Calculated properties

With PBEsol, we obtain for a neutral vacant lithium site in layered LCO (28-atom supercell, referenced to the pure elements) an energy of formation of 2.8 eV.

With HSE06@PBE, we obtain for a zincblende cadmium selenide(110) slab (6.5 Å thick) a computed Eg of 2.2 eV. In experiments on bulk CdSe (zincblende, F-43m), the band gap is 1.67 eV.

With r2SCAN, we obtain for a two-dimensional (2D) nanosheet of HfPtS2Se2 (space group Pm) (1-layer slab) a CBM effective mass of 0.42 m_0.

Calculations on Si substituting for As in SrAg4AsSb (space group R3m) (1 in 4) with PET-MAD-S 1.6 (machine-learned potential) yield a substitution energy of 1.0 eV.

With LDA, we obtain for Sn substituting for V in tetragonal LaVO4 (space group I41/amd) (1 in 6) a maximum atom-resolved spin moment of 0.142 Bohr magnetons.

With HSE06+D3(BJ), we obtain for an Al2GaP2As(11-20) slab (space group P3m1) (7.9 Å thick) an electron affinity of 4.0 eV.

Calculations on a neutral beryllium-on-zinc antisite defect in BeZnSe2 (space group P3m1) (36-atom supercell, referenced to the pure elements) with r2SCAN (remark: doubtful: it includes the strain energy of another functional's geometry) yield an energy of formation of -0.1 eV.

With PET-OMat-S (machine-learned potential), we obtain for Au2Cu3 (space group C2/m) (remark: without LO-TO splitting) a highest optical phonon frequency at Γ of 201 cm^-1.